Relaxed structures from a DFT study of interstitial W in SiGe (F-43m); an ordered alloy

They can include metastable forms, forms that only their symmetry keeps from distorting, and reference structures, such as a clean host or a free molecule. Many lattices were held, and may come from another functional. Learned potentials proposed many of the starting structures, and made any amorphous part.

A supercell with the defect (108 Ge, 108 Si and 1 W atoms, charge +1, net moment 1 μB), relaxed in HSE06:
217
Lattice="-0.0001 0 -16.6403 16.6402 0 0.0001 0 -16.6402 0" pbc="T T T"
Ge 5.562 -16.634 -16.629
Ge 16.569 -16.568 -16.575
Ge 13.851 -13.851 -16.636
Ge 5.548 -11.091 -16.638
Ge 11.088 -11.088 -16.638
Ge 2.772 -8.332 -16.637
Ge 8.317 -8.317 -16.638
Ge 5.559 -5.558 -16.607
Ge 16.633 -5.562 -16.629
Ge 11.091 -5.548 -16.638
Ge 8.332 -2.772 -16.637
Ge 2.745 -2.746 -16.607
Si 12.478 -15.252 -15.253
Si 4.163 -12.481 -15.253
Si 9.707 -12.479 -15.253
Si 15.252 -12.478 -15.253
Si 1.385 -9.713 -15.25
Si 6.933 -9.706 -15.253
Si 12.478 -9.707 -15.253
Si 9.706 -6.933 -15.253
Si 1.375 -4.174 -15.257
Si 12.48 -4.163 -15.253
Si 4.174 -1.376 -15.258
Si 9.713 -1.385 -15.25
Si 1.401 -15.232 -15.233
Si 6.943 -15.248 -15.246
Si 4.146 -6.943 -15.244
Si 15.248 -6.944 -15.246
Si 6.943 -4.145 -15.243
Si 15.233 -1.4 -15.233
Ge 13.852 -16.635 -13.852
Ge 5.548 -13.866 -13.865
Ge 11.092 -13.865 -13.865
Ge 16.635 -13.852 -13.852
Ge 2.774 -11.097 -13.867
Ge 8.32 -11.093 -13.866
Ge 13.865 -11.092 -13.865
Ge 0.001 -8.324 -13.864
Ge 5.548 -8.322 -13.864
Ge 11.093 -8.321 -13.866
Ge 2.771 -5.546 -13.862
Ge 8.323 -5.548 -13.863
Ge 13.866 -5.549 -13.865
Ge 0.003 -2.776 -13.864
Ge 5.546 -2.771 -13.862
Ge 11.097 -2.774 -13.867
Ge 2.776 -0.003 -13.864
Ge 8.324 -0.001 -13.864
Si 4.163 -15.253 -12.48
Si 9.707 -15.253 -12.478
Si 15.252 -15.252 -12.478
Si 1.388 -12.472 -12.472
Si 6.934 -12.48 -12.48
Si 12.48 -12.48 -12.48
Si 4.159 -9.71 -12.482
Si 9.707 -9.707 -12.48
Si 15.253 -9.707 -12.478
Si 1.383 -6.934 -12.478
Si 6.934 -6.934 -12.479
Si 12.48 -6.934 -12.48
Si 4.16 -4.16 -12.48
Si 9.71 -4.159 -12.482
Si 15.253 -4.163 -12.48
Si 1.388 -1.388 -12.48
Si 6.934 -1.384 -12.478
Si 12.472 -1.388 -12.472
Ge 5.548 -16.638 -11.091
Ge 11.087 -16.638 -11.086
Ge 2.774 -13.867 -11.096
Ge 8.32 -13.866 -11.093
Ge 13.865 -13.865 -11.092
Ge 5.548 -11.094 -11.096
Ge 11.093 -11.093 -11.093
Ge 16.638 -11.086 -11.085
Ge 2.773 -8.324 -11.097
Ge 8.322 -8.322 -11.095
Ge 13.866 -8.321 -11.092
Ge 5.548 -5.548 -11.095
Ge 11.094 -5.548 -11.096
Ge 16.638 -5.547 -11.092
Ge 2.774 -2.774 -11.095
Ge 8.323 -2.773 -11.096
Ge 13.867 -2.773 -11.096
Ge -0.001 0.001 -11.097
Si 1.385 -15.251 -9.713
Si 6.933 -15.253 -9.706
Si 12.479 -15.253 -9.706
Si 4.159 -12.479 -9.712
Si 9.707 -12.481 -9.707
Si 15.253 -12.479 -9.706
Si 1.387 -9.702 -9.701
Si 6.935 -9.71 -9.71
Si 12.48 -9.707 -9.707
Si 4.162 -6.941 -9.714
Si 9.71 -6.935 -9.71
Si 15.252 -6.933 -9.706
Si 1.388 -4.161 -9.709
Si 6.941 -4.162 -9.714
Si 12.479 -4.159 -9.711
Si 4.161 -1.388 -9.709
Si 9.702 -1.387 -9.701
Si 15.251 -1.384 -9.713
Ge 8.313 -16.638 -8.314
Ge 0.001 -13.865 -8.323
Ge 5.547 -13.859 -8.326
Ge 11.092 -13.866 -8.32
Ge 2.772 -11.097 -8.323
Ge 8.322 -11.095 -8.322
Ge 13.865 -11.092 -8.32
Ge 5.547 -8.327 -8.326
Ge 11.095 -8.321 -8.321
Ge 16.638 -8.314 -8.314
Ge 2.776 -5.554 -8.332
Ge 8.326 -5.547 -8.326
Ge 13.86 -5.547 -8.326
Ge -0.002 -2.772 -8.333
Ge 5.554 -2.775 -8.331
Ge 11.096 -2.772 -8.323
Ge 2.771 0.002 -8.332
Ge 13.865 -0.001 -8.323
Si 4.188 -4.189 -6.954
Si 9.705 -15.253 -6.933
Si 4.144 -15.238 -6.948
Si 15.248 -15.249 -6.942
Si 1.383 -12.479 -6.933
Si 6.933 -12.479 -6.934
Si 12.48 -12.48 -6.934
Si 4.162 -9.714 -6.94
Si 9.71 -9.71 -6.936
Si 15.253 -9.706 -6.933
Si 1.394 -6.929 -6.93
Si 6.947 -6.947 -6.946
Si 12.479 -6.933 -6.934
Si 9.714 -4.162 -6.94
Si 15.239 -4.144 -6.948
Si 1.371 -1.372 -6.947
Si 6.929 -1.394 -6.929
Si 12.479 -1.383 -6.933
Ge 5.556 -16.597 -5.56
Ge 16.633 -16.634 -5.56
Ge 2.776 -8.33 -5.553
Ge 5.565 -5.565 -5.563
Ge 16.598 -5.556 -5.56
Ge 2.785 -2.783 -5.64
Ge 8.329 -2.775 -5.553
Ge 11.091 -16.639 -5.548
Ge 2.77 -13.864 -5.545
Ge 8.323 -13.862 -5.548
Ge 13.866 -13.866 -5.549
Ge 5.547 -11.096 -5.547
Ge 11.095 -11.095 -5.548
Ge 16.638 -11.091 -5.548
Ge 8.327 -8.327 -5.547
Ge 13.863 -8.322 -5.548
Ge 11.096 -5.547 -5.548
Ge 13.863 -2.77 -5.545
Si 1.379 -15.265 -4.171
Si 12.48 -15.254 -4.164
Si 4.159 -12.481 -4.159
Si 9.71 -12.48 -4.16
Si 15.254 -12.48 -4.164
Si 1.388 -9.708 -4.161
Si 6.939 -9.714 -4.162
Si 12.481 -9.709 -4.16
Si 4.186 -6.952 -4.186
Si 9.714 -6.94 -4.162
Si 1.411 -4.211 -4.21
Si 6.952 -4.186 -4.185
Si 12.481 -4.159 -4.159
Si 4.213 -1.412 -4.212
Si 9.708 -1.388 -4.16
Si 15.264 -1.38 -4.171
Si 6.945 -15.241 -4.144
Si 15.242 -6.944 -4.144
Ge 0.005 -13.864 -2.778
Ge 5.544 -13.863 -2.769
Ge 11.096 -13.867 -2.775
Ge 2.774 -11.094 -2.774
Ge 8.322 -11.097 -2.772
Ge 13.867 -11.096 -2.775
Ge -0.002 -8.33 -2.771
Ge 5.553 -8.331 -2.776
Ge 11.097 -8.322 -2.772
Ge 2.778 -5.639 -2.782
Ge 8.331 -5.553 -2.776
Ge 13.863 -5.544 -2.769
W 2.772 -2.773 -2.773
Ge 5.639 -2.778 -2.783
Ge 11.094 -2.774 -2.773
Ge 8.33 0.001 -2.771
Ge 13.864 -0.005 -2.778
Ge 2.747 -16.62 -2.742
Ge 16.618 -2.747 -2.741
Si 4.174 -15.263 -1.375
Si 9.712 -15.251 -1.385
Si 15.23 -15.23 -1.404
Si 1.388 -12.481 -1.388
Si 6.934 -12.479 -1.383
Si 12.472 -12.472 -1.389
Si 4.161 -9.709 -1.388
Si 9.704 -9.704 -1.388
Si 15.251 -9.712 -1.385
Si 1.37 -6.948 -1.368
Si 6.933 -6.933 -1.397
Si 12.479 -6.934 -1.383
Si 4.203 -4.204 -1.407
Si 9.709 -4.161 -1.388
Si 15.263 -4.174 -1.374
Si 6.948 -1.37 -1.368
Si 12.481 -1.388 -1.387
Si 1.32 -1.321 -1.306
Ge 2.776 -13.865 -0.003
Ge 8.323 -13.865 0
Ge -0.001 -11.096 0.001
Ge 13.865 -8.324 0
Ge 13.864 -2.776 -0.003
Ge 11.096 0.002 0.001
